DFT results

DFT (PBEsol) run on ordered Sn0.4Si0.1Ge0.5 in Cm, Bi substitutional on Sn (BiSn) (site 2 of 4), 1 in 12 finished: energy of substitution = 0.84 eV